Formula	Space group	Theory	Remark	Total magnetic moment per atom [μB/atom]
Cr5O12	No. 60	r2SCAN+U	-	0.00
Y4C7	No. 14	r2SCAN+rVV10	-	0.00
Cu9O4	No. 166	r2SCAN	the magnetic order is undecided	0.08
RbSeS	C2/c	r2SCAN+rVV10	-	0.00